Computed values

Compound  Space group  System  Method  Remark  Result
InP(111)A-2×2, otherwise clean  -  reaction C2H5* → C2H5(g) (desorption of a radical) at a surface In atom, a neighbouring P bears nothing, 1.80 nm² cell  HSE06-D3(BJ)//r2SCAN+rVV10  not checked against measurements  desorption energy (E$_{des}$) 0.79 eV
A-La$_2$O$_3$  -  Ni-on-La substitution (Ni$_{La}$), net spin 3 μB at charge 0 and 2 μB at charge -1  HSE06 hybrid DFT  the host also self-traps holes; such energies were too low in their lab check  vertical emission energy for radiative capture of a hole by the defect in charge state -1 0.36 eV; Franck-Condon photoionization energy for hole release from charge 0 3.01 eV
amorphous In-Ga-Zn-O (In:Ga:Zn = 2:1:3)  -  O atom (neighbours Ga at 1.86 Å (which has 4 O), Zn at 1.96 Å (4 O), Zn at 2.05 Å (4 O), In at 2.26 Å (6 O)), defect-free, quenched sample 3, 1 eV broadening, energy scale calibrated to ZnO's measured peak  LAK with a full core hole on r2SCAN geometries  not checked against measurements; a learned potential made the glass  O K-edge absorption cross section at the 1st of 3 peaks 1.06 Mb; cross section at the 2nd of 3 maxima in the O K-edge NEXAFS 0.88 Mb; oxygen K-edge X-ray absorption cross section at peak 3 of 3 0.57 Mb
bare α-Al2O3(1-102)  -  ordered monolayer of the thiol C18H38S (R-SH → RS* + H*, R = octadecyl, H* on a surface anion), 4.11 molecules per nm², 1 per cell  rev-vdW-DF2  -  number of gauche torsions along the tails, N$_g$ 0 per cell; average number of bonds to the surface 1 per molecule; distance from the adsorbed molecule's S to the surface Al it is bonded to 2.31 Å
SnO$_2$ in non-crystalline form  -  reaction Sn-O + H2O → Sn-OH + H-O of one molecule with one Sn-O bond, at one 1.97 Å bond picked for a low product, with the attacked Sn bonded to 5 O, and the leaving O to 2 Sn at an angle of 142° to the bond  r2SCAN on r2SCAN+rVV10 geometries  the same calculation in r2SCAN+rVV10 missed its lab check on reaction energies; a learned potential made the glass; other bonds change too; the search is unsure in glasses with a metal; the attacked bond doesn't fully break  E(product) − E(empty glass) − E(free molecule) -1.38 eV
Ta$_2$O$_5$ in non-crystalline form  -  one Kr atom, at one cell's lowest site, centred 2.58 Å from the nearest atom of the undisturbed glass, closest contact Kr to O 2.81 Å  r2SCAN+rVV10  not checked against measurements; a learned potential made the glass  gas insertion energy E$_{ins}$ (w.r.t. the free gas, negative for binding) 0.46 eV; change in zero-point energy on dissolution 0.02 eV
aqueous [Pb(H3SiO4)(OH)(H2O)2]  -  seesaw, singlet, ligand bound by 1 O, protonated at O ×3; ligand, in any protonation state: silicate  ωB97M-V/SMD//B3LYP-D4 with no outer waters  -  intrinsic atomic orbital (IAO) charge of the Pb atom 1.24 e; H$_3$SiO$_4$ ligand group charge from intrinsic atomic orbital analysis -0.80 e; mean IAO fragment charge per aquo ligand 0.07 e; hydroxide ligand IAO charge -0.58 e; most positive H atomic charge (IAO) 0.422 e
amorphous oxide of In and Ga in the atomic ratio 1:1  -  O atom (neighbours Ga at 1.90 Å (which has 4 O), Ga at 1.93 Å (4 O), Ga at 1.98 Å (5 O); 2.38 Å from the defect) at an O vacancy (charge 0; the missing O was bonded to 3 Ga; nearest metals Ga at 1.5 Å, Ga at 1.6 Å, Ga at 2.4 Å, In at 3.4 Å and Ga at 3.4 Å)  LAK ΔSCF on r2SCAN geometries  not checked against measurements; a learned potential made the glass  O 1s chemical shift in binding energy, referenced to the average of all O sites in the defect-free film 0.68 eV
Si(100)-(2×1) with a monolayer of hydrogen (one H on every dimerized Si)  -  reaction Si-H* + SiH3(NMe2) → Si-SiH3* + HNMe2 (ligand exchange on a hydrogen-ended surface), 1.18 nm² cell  transition-state theory on HSE06-D3(BJ)//r2SCAN+rVV10  not checked against measurements  log10 of the reaction rate per free site (s⁻¹) from the gas phase at 1 Torr and 100 °C -6.3; log10 of the reaction rate per free site (s⁻¹) from the gas phase at 1 Torr and 200 °C -4.9; log10 of the reaction rate per free site (s⁻¹) from the gas phase at 1 Torr and 300 °C -3.9; log10 of the reaction rate per free site (s⁻¹) from the gas phase at 1 Torr and 400 °C -3.2; base-10 logarithm of the forward reaction rate constant (s⁻¹) from the adsorbed complex at 100 °C -0.9; base-10 logarithm of the forward reaction rate constant (s⁻¹) from the adsorbed complex at 200 °C 1.8
amorphous oxide of In and Ga in the atomic ratio 3:1  -  O atom (neighbours Ga at 1.86 Å (which has 4 O), In at 2.05 Å (4 O), In at 2.37 Å (6 O); 2.42 Å from the defect) at an O vacancy (charge 0; the missing O was bonded to 2 In and 1 Ga; nearest metals In at 1.6 Å, Ga at 1.6 Å, In at 2.3 Å, In at 3.2 Å and Ga at 3.5 Å), 1 eV broadening, energy scale calibrated to ZnO's measured peak  LAK with a full core hole on r2SCAN geometries  not checked against measurements; a learned potential made the glass  O K-edge absorption cross section at the 1st of 4 peaks 0.52 Mb; cross section at the 2nd of 4 maxima in the O K-edge NEXAFS 0.88 Mb; oxygen K-edge X-ray absorption cross section at peak 3 of 4 0.75 Mb; photoabsorption cross-section σ at O K-edge peak 4 of 4 0.61 Mb
WC  P-6m2  dissolved Pd, rich limits set by the pure elements or spontaneous vacancies, ignoring other compounds  RPBE on r2SCAN geometries  the same calculation in r2SCAN missed its lab check; this route is in doubt  activation energy for C-vacancy-mediated diffusion at equilibrium under W-rich conditions, referenced to the most stable site 8.57 eV; activation energy for C-vacancy-mediated diffusion at equilibrium under C-rich conditions, referenced to the most stable site 9.79 eV
GaN/Si$_3$N$_4$ heterostructure formed on the polar surfaces of GaN  -  Si atom (bonded to 1 H at 1.48 Å and 4 N at 1.79 to 2.08 Å; bonded to the added H; 1.3 Å into the amorphous Si3N4 from the interface at the N face (000-1) of GaN) at interstitial H (charge -1; 1.0 Å into the amorphous Si3N4 from the interface at the N face (000-1) of GaN) in a stack  HSE06 ΔSCF  atoms' shifts narrowly missed their lab check; one small model of the interface; the frozen core made Si's shifts 12% too large in test molecules  ΔE$_B$(Si 2p) referenced to the average line position inside the a-Si$_3$N$_4$ layer without the defect -0.39 eV
an O vacancy near the interface of orthorhombic Hf0.5Zr0.5O2(100) on amorphous SiO2  -  1.8 Å into the amorphous SiO2 from interface 1, total charge 0, reaction: Si-Si + HF → Si-F + H-Si  r2SCAN meta-GGA  one path at one site in one model; an end point may not be fully relaxed; may include a change elsewhere in the stack; the path dips below its end; the products have a lower arrangement; only H's modes are counted; not checked against measurements  ZPE correction to E$_a$,fwd with ordinary hydrogen (protium) -0.123 eV; zero-point energy correction to the forward activation energy, with deuterium -0.087 eV; zero-point contribution to the barrier of the back reaction with hydrogen -0.091 eV; zero-point vibrational energy correction to the reverse activation barrier, deuterium isotope -0.064 eV; zero-point vibrational energy (ZPVE) correction to the energy of reaction, with H -0.032 eV; ΔE$_{ZPE}$ (reaction, D) -0.022 eV
3C-CSi  -  Pt-on-Si substitution (Pt$_{Si}$), 3C polytype, charge -1, spin 3/2, about Td symmetry, nucleus: C with 3 Si at 1.85 Å and 1 Pt at 2.07 Å, 2.07 Å from the atom with the most spin, mean of 4 alike  HSE06 hybrid DFT  -  ¹³C Fermi contact term a 7.82 MHz; anisotropic ¹³C HFC A$_{aniso}$ (A∥ = A$_{iso}$ + 2A_aniso) 6.41 MHz; spin density integrated over the atom's Voronoi cell 0.270 electrons; spin-up minus spin-down s occupation in the atom's PAW sphere 0.007 electrons; p-orbital spin population in the atom's PAW sphere 0.128 electrons
α-cristobalite SiO2(101) with 4.9 single silanols per nm²  -  reaction O-Si(OEt)3* + O3 → O-Si(OEt)2(OCHMe-OOOH)* (oxidant's insertion; following O-H* + Si(OEt)4 → O-Si(OEt)3* + EtOH; the grafted Si is bonded to one O of the surface), 1.63 nm² cell  r2SCAN+rVV10  -  d_C-O (new bond, final state) 1.41 Å; d_H-O (new bond, final state) 0.98 Å
H-covered AlN(000$\bar{1}$)  -  reaction NH2(g) + H* → NH3(g) (abstraction by a radical) at a surface N atom, H on three top atoms in four, 1.00 nm² cell  transition-state theory on r2SCAN+rVV10  this method missed its lab check on barriers; the barrier may be largely the molecule's release from another site  log10 of the reaction rate per free site (s⁻¹) from the gas phase at 1 Torr and 1100 °C 3.9; log10 of the reaction rate per free site (s⁻¹) from the gas phase at 1 Torr and 1350 °C 4.0; log10 of the reaction rate per free site (s⁻¹) from the gas phase at 1 Torr and 1600 °C 4.1; base-10 logarithm of the forward reaction rate constant (s⁻¹) from the adsorbed complex at 1100 °C 12.4
interstitial Cl in the Ta(110) subsurface  -  1.6 Cl atoms/nm², most stable site up to 2.15 Å deep  RPBE on rescaled rev-vdW-DF2 geometries  the same calculation in rev-vdW-DF2 missed its lab check on pure metals; a host atom moved far off its site  formation energy of absorbed chlorine from HCl(g) with ½ H$_2$(g) as byproduct (negative means exothermic) 2.99 eV; energy relative to adsorbed Cl 5.03 eV
gas-phase reaction Ru(dmpd)2 + SiH(NH2)3 → RuH(dmpd) + Si(NH2)3(CH(C(CH2)(CH3))2)  -  second reactant: a molecular model of a hydride on nitride; surface modeled: silicon nitride; dmpd: 2,4-dimethylpentadienyl  transition-state theory with Eckart tunneling on PBE0-D3(BJ)//ωB97X-D3(BJ)  not checked against measurements; another of the model's groups binds in the highest saddle, which may lie too low  log10 k at 100 °C (high-pressure limit, k in cm³ molecule⁻¹ s⁻¹) -40.1; log10 k at 200 °C (high-pressure limit, k in cm³ molecule⁻¹ s⁻¹) -33.6; log10 k at 300 °C (high-pressure limit, k in cm³ molecule⁻¹ s⁻¹) -30.4; log10 k at 400 °C (high-pressure limit, k in cm³ molecule⁻¹ s⁻¹) -28.2
initially bare monoclinic HfO2(-111), then modified (O replaced by 2 Cl: 3.1 per nm²)  -  recoil ejection of HfCl from the surface, kick along the outward normal to the group HfCl as a whole with ligands that it shared with its neighbours, which has 4 Hf-O, 1 Hf-Cl and 1 Cl-Hf bonds to the surface and whose Hf lies 2.33 Å below the highest atom, 1.31 nm² cell at 0 K, one trajectory after a recoil of 25.31 eV  r2SCAN molecular dynamics  -  potential energy change at 10.63 fs 1.71 eV; potential energy change at 22.72 fs 4.38 eV; potential energy change at 35.86 fs 6.49 eV; potential energy change at 49.74 fs 8.38 eV; potential energy change at 64.61 fs 10.47 eV; potential energy change at 81.33 fs 11.97 eV
amorphous In-Ga-Zn oxide (In:Ga:Zn = 1:3:2)  -  O atom (bonded to 1 In, 1 Ga and 1 Zn; 2.35 Å from the defect) at an O vacancy holding one H (charge -1; as H on metal; the missing O was bonded to 2 Ga and 1 Zn; nearest metals Ga at 1.6 Å, Zn at 1.7 Å, Ga at 1.9 Å, Ga at 2.9 Å and Zn at 3.4 Å)  r2SCAN meta-GGA  such values missed their lab check; a learned potential made the glass; it may ionize in a larger cell; metals trap two of the electrons, and in HSE06 such forms are almost never as stable as charge +1  nuclear quadrupole coupling constant C_Q of ¹⁷O 5.34 MHz; EFG asymmetry parameter η 0.28
am-In$_2$O$_3$  -  O atom (bonded to 3 In; 3.86 Å from the defect) at interstitial H (charge -1; as a hydroxyl; nearest metals In at 2.5 Å, In at 2.7 Å, In at 2.8 Å, In at 2.9 Å and In at 2.9 Å)  r2SCAN meta-GGA  such values missed their lab check; a learned potential made the glass; it may ionize in a larger cell; metals trap two of the electrons, and in HSE06 such forms are almost never as stable as charge +1; includes a lasting rearrangement of the glass  nuclear quadrupole coupling constant C_Q of ¹⁷O 4.25 MHz; EFG asymmetry parameter η 0.89
reactant complex of the gas-phase abstraction Sc(MeCp)3 + OH → Sc(cyclo[C(CH2)CHCHCHCH])(MeCp)2 + H2O  -  doublet  PBE0-D3(BJ)//ωB97X-D3(BJ)  not checked against measurements  enthalpy change from the free reactants at 298 K -233.7 kJ mol⁻¹
m-HfO$_2$(001) on a-SiO$_2$  -  O atom (bonded to 1 Si at 1.58 Å and 1 Hf at 2.01 Å with an angle of 117°; 3.4 Å from the defect's centre; 0.3 Å into the amorphous SiO2 from the interface) at an O vacancy with 2 Al in place of 2 Hf beside it (charge +2; 1.2 Å into the monoclinic HfO2 from the interface) in a stack  PBEsol ΔSCF on HSE06 geometries  atoms' shifts narrowly missed their lab check; one small model of the interface; atoms move off their sites; includes this model's interface dipole  E$_B$(O 1s) − mean E$_B$(O 1s, interior of defect-free monoclinic HfO$_2$) 0.53 eV; O 1s binding-energy shift excluding final-state screening, referenced to the average inside monoclinic HfO$_2$ without the defect -0.32 eV; final-state binding-energy shift ΔE$_{final}$ of O 1s w.r.t. the interior average of pristine monoclinic-phase HfO$_2$ 0.85 eV
pristine Co(0001)  -  surface Co atom (bonded to 9 Co, and to Cl of the adsorbate; 0.1 Å above the adsorbate-free surface's top heavy atom; one of 4 alike) beside intact adsorbed WCl5, coverage 1.19 per nm²  r2SCAN on r2SCAN+rVV10 geometries  -  Bader effective charge of cobalt in the ground state 0.12 e; Q$_{Bader}$ of Co (final state, incl. core-hole charge) 0.00 e; ground-state μ$_{spin}$(Co) 1.84 μ_B; local spin moment of Co in the presence of the core hole 0.50 μ_B
freestanding anatase-phase (I41/amd) TiO$_2$ nanosheet with (101) faces and 6 cation layers  -  2×1 cell, bare, doped with 1 Al for Ti and 1 F for O per 39 Å² cell, dopants in the second cation layer  one-shot HSE06 on r2SCAN+rVV10 orbitals and geometries  not checked against measurements; one-shot gaps come out too wide in this compound; the k-mesh can miss a band edge  surface electron affinity on the side of the slab closer to the dopants 4.28 eV; surface electron affinity on the side of the slab furthest from the dopant atoms 4.22 eV; computed energy gap (counting any surface states) 4.2 eV
clean AlN(11$\bar{2}$0) surface  -  reaction Sc (adatom) + Al (top layer) → Sc (top layer) + Al (adatom) (an adatom's exchange into the top layer), 1.07 nm² cell  r2SCAN+rVV10  not checked against measurements  reaction energy (negative = exothermic) -1.24 eV
cubic Sc2O3  Ia-3  interstitial Ar, with the pure elements as reservoirs  r2SCAN with HSE06 band edges  a lower state may be missing; not checked against measurements  formation energy with the Fermi level at midgap 5.69 eV; lowest-formation-energy charge state at midgap 0.00 e
neutral hydrolysis in water of the Si–C linkage in SiF$_3$–CH$_2$NH$_2$ (cluster model of a low-k film as made or after plasma exposure)  -  3 further explicit waters, in pure water, associative path  DLPNO-CCSD(T)/CBS//B3LYP-D4 plus ωB97M-V/SMD solvation  this method missed its lab check  Gibbs free energy change from the separated reactants to the product complex at 25 °C -158.7 kJ mol⁻¹
Si$_3$Ge (P-4m2 phase) in which phosphorus substitutes for 1.04% of the silicon (3.8×10²⁰ P atoms per cubic centimeter)  -  ordered alloy, periodic array of neutral dopants, site beside 4 Si, at the undoped r2SCAN lattice, site symmetry -42m, no spin-orbit coupling  HSE06 on r2SCAN geometries  not checked against measurements; another form is close in energy, and other methods may prefer it  number of free electrons per dopant atom 1
pristine W(110)  -  C atom (bonded to H and 2 C, and to W of the surface; C-C 1.49 to 1.50 Å, C-surface W 2.36 Å) of intact adsorbed RuCp2, coverage 0.88 per nm²  r2SCAN ΔSCF on r2SCAN+rVV10 geometries  its lab check passed, but had no case like this; partly dissociated, with a bond stretched by over 18%  C 1s binding energy (referenced to the Fermi level, calibrated to one measured line) 284.27 eV
monoclinic O$_2$Zr  P2$_1$/c  Rh-on-Zr substitution (Rh$_{Zr}$), charge -2, spin 1/2, about C1 symmetry, nucleus: O with 3 Zr at 2.08 to 2.15 Å, 2.85 Å from the atom with the most spin  r2SCAN on HSE06 geometries  this charge is never the stable one  ¹⁷O C$_Q$ 1.95 MHz; spin density integrated over the atom's Voronoi cell 0.005 electrons
F-doped amorphous In-Ga-O (one F_O, In:Ga = 1:2)  -  at an O site originally bonded to Ga at 1.90 Å, Ga at 1.90 Å, Ga at 1.97 Å, In at 2.54 Å  r2SCAN meta-GGA  a learned potential made the glass; not checked against measurements; one site in one model  Fermi level, counted upwards from the conduction band minimum, at which the ion takes two electrons and parts into a neutral O vacancy and a distant ion (charge +1) 0.68 eV